DFT results

Within r2SCAN, neutral C on the Si site in CSiTa$_2$ (P6$_3$/mmc) (32-atom cell, from the pure elements) is found to have a formation enthalpy of 1.95 eV. Within PET-MAD-S 1.6 (machine-learned potential), a neutral Sn vacancy (site 2 of 3) in CdPb$_3$Sn$_3$Te$_7$ (P1) (28-atom cell, from the pure elements) is found to have a formation enthalpy of 0.56 eV.